Task: estimate the HISS result for orthorhombic ordered Co2VSi1.5Ge0.5 (Amm2) (remark: doubtful: it includes the strain energy of another functional's geometry).
Answer: energy of mixing from Co2VSi2 and Co2VGe2 in the I4/mmm structure -217.1 meV/atom